First-principles data

Formula	System	Method	Remark	Lower bound on the transition state's imaginary frequency [cm-1]
Si(111) capped by a monolayer of H, one on each topmost Si	etch step (*Si)SiH(OH)2 + HF(g) + H2O(g) → *SiH + H2O(g) + SiHF(OH)2(g) (HF breaking the last Si-Si back bond, with H2O as the proton's relay), 1.15 nm² cell	r2SCAN+rVV10	-	109
Si0.5Ge0.5(100)-(2×1):H (one H per dimer atom)	etch step (*Ge)(*Si)Si(OH)2 + H2O(g) → (*Ge)Si(OH)3 + *SiH (H2O breaking the Si-Si back bond; once the site has reacted with 1 H2O), at the Si that starts bonded to O at 1.64, O at 1.65, Si at 2.36 and Ge at 2.41 Å, whose 2.36 Å bond breaks, 1.22 nm² cell	r2SCAN+rVV10	one random arrangement of the alloy; so low a frequency is only rough	104